Computed values

a-SiO2 slab with 4.1 surface OH per nm², trimethylaluminium adsorbed on a full inhibitor layer of bis(dimethylamino)dimethylsilane (bound by SiMe2(NMe2)2 + H* → SiC4H12N* + C2H7N; 2.1 per nm²), less one molecule per cell,, A = 1.45 nm² per cell; transition-state theory on rev-vdW-DF2//r2SCAN+rVV10 (remark: not checked against measurements; one patch of a glass that a learned potential made; the reference layer relaxed to a lower form; the slab has a lower form; with estimated vibrations); Arrhenius activation energy of molecular desorption at 250 °C: 0.96 eV; decadic logarithm of the molecular desorption rate constant in s⁻¹ at 150 °C: 6.2; decadic logarithm of the molecular desorption rate constant in s⁻¹ at 250 °C: 8.4; decadic logarithm of the molecular desorption rate constant in s⁻¹ at 350 °C: 9.9
atomic Cl adsorbed on Al-terminated θ-CuAl2(001) precovered with 5.5 Cl per nm², in-plane cell area 1.46 nm²; optB88-vdW//rev-vdW-DF2 (remark: the same calculation in rev-vdW-DF2 missed its lab check on clean surfaces); surface binding energy of the adsorbate, E_b (negative if bound): -3.44 eV; change in adsorption energy relative to the clean surface (positive = weaker binding): 0.50 eV
amorphous In-Zn mixed oxide with a molar In-to-Zn ratio of 1:1, mean spectrum of 8 random O atoms, quenched structure 3, no defects, broadening of 1 eV, energy axis shifted so the ZnO peak matches experiment; r2SCAN with half a core hole (remark: such values missed their lab check; a learned potential made the glass); rising-edge energy at 0.25 Mb in the O K-edge absorption spectrum: 531.77 eV; absorption-weighted mean photon energy ⟨E⟩ at the O K edge from 528 to 548 eV: 538.61 eV; location of the 1st of 2 maxima in the O K-edge absorption cross-section: 533.9 eV; energy of the 2nd of 2 maxima in the oxygen K-edge X-ray absorption spectrum: 537.6 eV
gas-phase dissociation InMe(SH)⁺ → InMe⁺ + SH; ωB97M-V//ωB97X-D3(BJ) (remark: not checked against measurements); D(0 K): 2.72 eV
reaction Ru(dmpd)* + O* → Ru* + CH3C(CH2)CHC(CH3)CH2O* on Ru(0001), dmpd: 2,4-dimethylpentadienyl; RPBE//rev-vdW-DF2 (remark: this method puts whole depositions too far uphill); Δ_rE for separately adsorbed species: 1.12 eV
InGaZnO4 in the amorphous state, In atom (bonded to 5 O; 3.68 Å from the defect) at interstitial H (charge +1; as a hydroxyl; nearest metals Ga at 2.3 Å, Zn at 2.5 Å, Zn at 2.5 Å, In at 2.6 Å and Zn at 2.7 Å); r2SCAN (remark: such values missed their lab check, which had only other elements; a learned potential made the glass); QCC C_Q for In-115: 251 MHz; quadrupolar asymmetry parameter η_Q: 0.29
In-Ga-Zn oxide (amorphous, 2:2:1 metal atomic ratio), In atom (bonded to 6 O at 2.07 to 2.48 Å), defect-free quenched configuration #7; r2SCAN (remark: such values missed their lab check, which had only other elements; a learned potential made the glass; the sign means little, as η is near 1); QCC C_Q for In-115: -170 MHz; quadrupolar asymmetry parameter η_Q: 0.94
Si(100)(2×1) with 0.5 ML OH and 0.5 ML H paired on each dimer, with OH confined to one side of the row, surface O atom (bonded to H and Si, and to Ga of the adsorbate; donating an H bond to O; level with the adsorbate-free surface's top heavy atom) beside intact adsorbed GaMe3, adsorbed at a surface density of 0.85 × 10¹⁴ per cm²; r2SCAN ΔSCF on r2SCAN+rVV10 geometries (remark: its lab check passed, but had no case like this); O 1s XPS binding energy referred to the vacuum level of the surface before adsorption and calibrated to a single measured peak: 536.95 eV
bare W(110), reaction HfCp2Me2 → Hf(C5H5)2Me* + Me* (HfCp2Me2 = bis(cyclopentadienyl)dimethylhafnium) at a full inhibitor layer of 3-hexyne (bound by hexyne → C6H9* + ½ H2; 3.4 per nm²), less one molecule per cell,, 1.48 nm² cell; optB88-vdW//r2SCAN+rVV10 (remark: not checked against measurements; other bonds change too); reaction energy with the products still adsorbed, referenced to the separated reactants: 0.89 eV
solid Al(C8H13O3)3 (C8H13O3 has SMILES CC([O-])=CC(=O)OC(C)(C)C), molecular crystal, space group P21/c, 4 formula units per primitive cell; r2SCAN-D4//rev-vdW-DF2 (remark: the same calculation in rev-vdW-DF2 missed its lab check on differences between like compounds; the volume may be wrong, to judge by measurements); ΔE_sub (static, no vibrations): 141.3 kJ mol⁻¹; enthalpy of sublimation at 298 K, estimated as the static sublimation energy minus 2RT: 136.4 kJ mol⁻¹; D4 term of the sublimation energy excluding zero-point and thermal effects: 104.3 kJ mol⁻¹
alpha-Al2O3, Ir(i) center, q = -1; r2SCAN (remark: such values missed their lab check); mean O 1s BE shift vs. defect-free bulk in the initial-state approximation (2 atoms 3.0 Å from the defect centre, lower-valued of 2 groups at this distance): -0.90 eV; initial-state O 1s core-level binding energy shift relative to the pristine crystal for an atom 3.0 Å from the defect center (higher value of 2 inequivalent site types at that distance): 0.16 eV; initial-state O 1s core-level shift ΔE_B with respect to the perfect crystal for the atom at 3.2 Å from the defect centre: -0.41 eV
tetragonal (P42/nmc) Hf0.5Zr0.5O2 with V on 12.5% of the cation sites and compensating vacancies on 3.12% of the cation sites, stress-free, one quasi-random Zr14Hf13V4O64 cell; HSE06 on r2SCAN+rVV10 geometries (remark: not checked against measurements; the tetragonal cell is distorted, and is tetragonal only on average); calculated VBM–CBM gap (counting any defect levels): 3.53 eV